DFT results

- loss of one F atom from adsorbed Al(CH₃)F₂ to the Rh(211) surface, leaving Al(CH₃)F* and F*: harmonic transition-state theory on r2SCAN+rVV10//rev-vdW-DF2 (remark: the same calculation in rev-vdW-DF2 missed its lab check on barriers; the slab's lower magnetic state isn't used) lg(k_fwd/s⁻¹) at 200 °C 2.6, lg(k_fwd/s⁻¹) at 300 °C 4.5, lg(k_fwd/s⁻¹) at 400 °C 5.7, log₁₀(k_−1/s⁻¹), reverse step, per site with θ = 1 for each reacting adsorbate, T = 300 °C 10.2, log₁₀ of the surface reaction probability per collision from the gas phase at 300 °C 0.0
- the reaction Co(Me-amd)* + O* → Co(CH3NC(CH3)NCH2)* + OH* on Co(0001), Me-amd: N,N'-dimethylacetamidinate: harmonic transition-state theory on rev-vdW-DF2 (remark: this method missed its lab check on barriers) log10 k_fwd (s⁻¹ per site, unit coverages) at 200 °C 0.5, log10 k_fwd (s⁻¹ per site, unit coverages) at 300 °C 2.6, log10 k_fwd (s⁻¹ per site, unit coverages) at 400 °C 4.1, log₁₀(k_−1/s⁻¹), reverse step, per site with θ = 1 for each reacting adsorbate, T = 300 °C 0.7
- loss of one H atom from adsorbed CH₃CNHCH to the Ru(0001) surface, leaving CH₃CNHC* and H*: harmonic transition-state theory on rev-vdW-DF2 (remark: this method missed its lab check on barriers) lg(k_fwd/s⁻¹) at 200 °C 9.8, lg(k_fwd/s⁻¹) at 300 °C 10.4, lg(k_fwd/s⁻¹) at 400 °C 10.8, log₁₀(k_−1/s⁻¹), reverse step, per site with θ = 1 for each reacting adsorbate, T = 300 °C 7.1
- the reaction TiF4* + H* → TiF3* + HF* on Al-terminated γ-TiAl(110): harmonic transition-state theory on optB88-vdW//rev-vdW-DF2 (remark: the same calculation in rev-vdW-DF2 missed its lab check on barriers) log10 k_fwd (s⁻¹ per site, unit coverages) at 200 °C -15.2, log10 k_fwd (s⁻¹ per site, unit coverages) at 300 °C -10.1, log10 k_fwd (s⁻¹ per site, unit coverages) at 400 °C -6.5, log₁₀(k_−1/s⁻¹), reverse step, per site with θ = 1 for each reacting adsorbate, T = 300 °C 11.5
- elementary step CH₃OH* + F* → CH₃O* + HF* on Ir(211): harmonic transition-state theory on optB88-vdW//rev-vdW-DF2 (remark: the same calculation in rev-vdW-DF2 missed its lab check on barriers; the saddle is mainly another motion than the bond's breaking) log10 k_fwd (s⁻¹ per site, unit coverages) at 200 °C 9.4, log10 k_fwd (s⁻¹ per site, unit coverages) at 300 °C 9.7, log10 k_fwd (s⁻¹ per site, unit coverages) at 400 °C 10.0, log₁₀(k_−1/s⁻¹), reverse step, per site with θ = 1 for each reacting adsorbate, T = 300 °C 9.4
- AlClF(ads) → AlF(ads) + Cl(ads) on IrAl(110) with mixed Al/Ir termination: harmonic transition-state theory on optB88-vdW//rev-vdW-DF2 (remark: the same calculation in rev-vdW-DF2 missed its lab check on barriers) lg(k_fwd/s⁻¹) at 200 °C 7.8, lg(k_fwd/s⁻¹) at 300 °C 8.6, lg(k_fwd/s⁻¹) at 400 °C 9.3, log₁₀(k_−1/s⁻¹), reverse step, per site with θ = 1 for each reacting adsorbate, T = 300 °C 11.3
- elementary step CCHO* + O* → CCO* + OH* on Mo(321): harmonic transition-state theory on rev-vdW-DF2 (remark: this method missed its lab check on barriers) log10 k_fwd (s⁻¹ per site, unit coverages) at 200 °C -2.7, log10 k_fwd (s⁻¹ per site, unit coverages) at 300 °C 0.1, log10 k_fwd (s⁻¹ per site, unit coverages) at 400 °C 2.0, log₁₀(k_−1/s⁻¹), reverse step, per site with θ = 1 for each reacting adsorbate, T = 300 °C 5.5
- the reaction Sc(acac)3* → Sc(acac)2* + acac* on Al/Sc-terminated Al3Sc(111), acac: acetylacetonate: harmonic transition-state theory on RPBE//rev-vdW-DF2 (remark: DFT didn't follow the whole path; the reactant is unbound in this method, so this means little) lg(k_fwd/s⁻¹) at 200 °C 10.4, lg(k_fwd/s⁻¹) at 300 °C 10.9, lg(k_fwd/s⁻¹) at 400 °C 11.2
- Ta(HI)(NH)I* dissociation into Ta(NH)I* + HI* on the nitrogen-terminated (101̄1) surface of ε-TaN: harmonic transition-state theory on rev-vdW-DF2 (remark: this method missed its lab check on barriers) lg(k_fwd/s⁻¹) at 200 °C 11.1, lg(k_fwd/s⁻¹) at 300 °C 11.4, lg(k_fwd/s⁻¹) at 400 °C 11.6, log₁₀(k_−1/s⁻¹), reverse step, per site with θ = 1 for each reacting adsorbate, T = 300 °C 9.3
- the reaction SiH3SiH2SiH2* → SiH2SiH2* + SiH3* on Si-terminated NiSi2(111): harmonic transition-state theory on r2SCAN+rVV10//rev-vdW-DF2 (remark: the same calculation in rev-vdW-DF2 missed its lab check on barriers) lg(k_fwd/s⁻¹) at 200 °C 3.3, lg(k_fwd/s⁻¹) at 300 °C 4.8, lg(k_fwd/s⁻¹) at 400 °C 5.9, log₁₀(k_−1/s⁻¹), reverse step, per site with θ = 1 for each reacting adsorbate, T = 300 °C -4.3
- reaction RuCp2* → Ru(cyclo[CCHCHCHCH])(Cp)* + H* on Ru/Si-terminated CsCl-type RuSi(110): harmonic transition-state theory on RPBE//rev-vdW-DF2 (remark: the barrier may be too low, as DFT didn't follow the whole path; the reactant is unbound in this method, so this means little) lg(k_fwd/s⁻¹) at 200 °C 6.2, lg(k_fwd/s⁻¹) at 300 °C 7.3, lg(k_fwd/s⁻¹) at 400 °C 8.0
- surface decomposition of AlClI₂* to AlClI* + I* on the Al termination of Al₃Ta(110): harmonic transition-state theory on RPBE//rev-vdW-DF2 lg(k_fwd/s⁻¹) at 200 °C 9.4, lg(k_fwd/s⁻¹) at 300 °C 10.0, lg(k_fwd/s⁻¹) at 400 °C 10.4, log₁₀(k_−1/s⁻¹), reverse step, per site with θ = 1 for each reacting adsorbate, T = 300 °C 11.2, log₁₀ of the surface reaction probability per collision from the gas phase at 300 °C 0.0
- the reaction TaCl2* → TaCl* + Cl* on Si-terminated TaSi2(10-12): harmonic transition-state theory on r2SCAN+rVV10//rev-vdW-DF2 (remark: the same calculation in rev-vdW-DF2 missed its lab check on barriers) lg(k_fwd/s⁻¹) at 200 °C 10.5, lg(k_fwd/s⁻¹) at 300 °C 10.8, lg(k_fwd/s⁻¹) at 400 °C 11.1, log₁₀(k_−1/s⁻¹), reverse step, per site with θ = 1 for each reacting adsorbate, T = 300 °C 9.0
- SiH₃F(ads) → SiH₂F(ads) + H(ads) on NiSi(111) with mixed Ni/Si termination: harmonic transition-state theory on optB88-vdW//rev-vdW-DF2 (remark: the same calculation in rev-vdW-DF2 missed its lab check on barriers; no saddle was found on the path) lg(k_fwd/s⁻¹) at 200 °C 10.3, lg(k_fwd/s⁻¹) at 300 °C 10.7, lg(k_fwd/s⁻¹) at 400 °C 11.1, log₁₀(k_−1/s⁻¹), reverse step, per site with θ = 1 for each reacting adsorbate, T = 300 °C 1.5, log₁₀ of the surface reaction probability per collision from the gas phase at 300 °C -1.4
- surface reaction Si₂Cl₆(ads) → SiCl₂SiCl₃(ads) + Cl(ads) on C49-TiSi₂(021) with Si termination (lattice parameters a < c < b): harmonic transition-state theory on optB88-vdW//rev-vdW-DF2 (remark: the same calculation in rev-vdW-DF2 missed its lab check on barriers) lg(k_fwd/s⁻¹) at 200 °C 7.2, lg(k_fwd/s⁻¹) at 300 °C 8.1, lg(k_fwd/s⁻¹) at 400 °C 8.8, log₁₀(k_−1/s⁻¹), reverse step, per site with θ = 1 for each reacting adsorbate, T = 300 °C -1.8, log₁₀ of the surface reaction probability per collision from the gas phase at 300 °C -3.8
- the reaction SiCH3* → CH3* + Si* on Si-terminated CoSi2(111) precovered with 16.1 Si per nm², 1.12 nm² cell: harmonic transition-state theory on rev-vdW-DF2 (remark: this method missed its lab check on clean surfaces' barriers) lg(k_fwd/s⁻¹) at 200 °C -5.4, lg(k_fwd/s⁻¹) at 300 °C -2.1, lg(k_fwd/s⁻¹) at 400 °C 0.2, log₁₀(k_−1/s⁻¹), reverse step, per site with θ = 1 for each reacting adsorbate, T = 300 °C -5.0